First-principles data

## NbW3O8 (#69)
r²SCAN+U results
magnetic moment: 0.00 μB/atom

## Co2Pd3Zn4 (#129)
r²SCAN+DMFT at 600 K with a fixed double counting results
percentage of magnetic-ion-derived states at the poorer edge of the DMFT gap Eg, reported as 0 if Eg is zero or set by a wide band: 0.00 %